Computed values

Q: What does RPBE give for Nb replacing Co at the 1/3⟨11-20⟩(0001) edge dislocation in hexagonal Co [P63/mmc, hexagonal] (b = 1/3⟨11-20⟩, line direction ⟨1-100⟩, slip plane (0001), one defect per 8.7 Å of dislocation line)?
A: The Nb nearest-neighbour distance at the dislocation core is 2.54 Å, the Löwdin charge on Nb at the dislocation core is -0.12 e, the Hirshfeld moment on the Nb atom at the dislocation core is 0.59 μB, the distance of the lowest-energy site from the dislocation core centre is 3.1 Å and the excess Voronoi cell volume at its preferred segregation site in the solute-free core is 6.3 %.

Q: What does PBEsol give for substitutional Nb (Au site) at the 1/2⟨110⟩ dislocation of 60° character in cubic Au [Fm-3m, cubic] (b = 1/2⟨110⟩, ξ ∥ ⟨110⟩, (111) glide plane, defect repeated periodically every 8.7 Å along the line)?
A: The Nb nearest-neighbour distance at the dislocation core is 2.76 Å, the Löwdin charge on Nb at the dislocation core is -0.12 e, the distance of the lowest-energy site from the dislocation core centre is 0.6 Å and the excess Voronoi cell volume at its preferred segregation site in the solute-free core is -0.9 %.

Q: What does PBEsol give for niobium on the ruthenium site at the prism-plane a-type edge dislocation in hexagonal Ru [P63/mmc, hexagonal] (b = 1/3⟨11-20⟩, line direction [0001], slip plane (1-100), one defect per 8.5 Å of dislocation line)?
A: The Nb nearest-neighbour distance at the dislocation core is 2.66 Å, the Löwdin charge on Nb at the dislocation core is 0.22 e, the distance of the lowest-energy site from the dislocation core centre is 1.7 Å and the excess Voronoi cell volume at its preferred segregation site in the solute-free core is 21.2 %.

Q: What does r²SCAN give for Nb_Ru at the (110) APB in cubic AlRu [Pm-3m, cubic] (displacement vector 1/2[1-11], after lateral displacement from the ideal structure)?
A: The nearest-neighbour distance of Nb at the site closest to the fault plane is 2.65 Å, the nearest-neighbor distance of Nb far from the fault is 2.764 Å and the relaxation volume far from the fault is 7.2 Å^3.

Q: What does PBEsol give for Nb on Cu's site at the 1/2⟨110⟩ edge dislocation in Cu [Fm-3m] (Burgers vector 1/2⟨110⟩, line along ⟨112⟩, glide plane (111), one defect per 8.7 Å of line)?
A: The Nb nearest-neighbour distance at the dislocation core is 2.53 Å, the Löwdin charge on Nb at the dislocation core is -0.47 e, the distance of the lowest-energy site from the dislocation core centre is 4.3 Å and the excess Voronoi cell volume at its preferred segregation site in the solute-free core is 5.9 %.